the gas-phase protolysis InCl3 + HBr → InBrCl2 + HCl | PW6B95-D3(BJ)//ωB97X-D3(BJ) | reaction enthalpy at 298 K -19.6 kJ/mol
gas-phase reaction Si(CH₃)₃(N(CH₃)₂) + HBr → SiBr(CH₃)₂(N(CH₃)₂) + CH₄ | r2SCAN-D4//ωB97X-D3(BJ) | reaction enthalpy at 298 K -122.9 kJ/mol
the gas-phase reaction Mo(MeCp)(CO)(NO) + Si(NH2)(OSiH3)3 → MoH(NHSi(OSiH3)3)(MeCp)(CO)(NO), second reactant: a molecular model of an amino group on oxide; surface modeled: silicon oxynitride | PBE0-D3(BJ)//ωB97X-D3(BJ) (remark: not checked against measurements; the path may end in a higher isomer of the product) | reaction enthalpy at 298 K -89.5 kJ/mol
gas-phase formation of Si(CH₃)₂(OCH₃)₂ and CH₄ from Si(CH₃)₃(OCH₃) and CH₃OH by protonolysis | PBE0-D3(BJ)//ωB97X-D3(BJ) | reaction enthalpy at 298 K -112.4 kJ/mol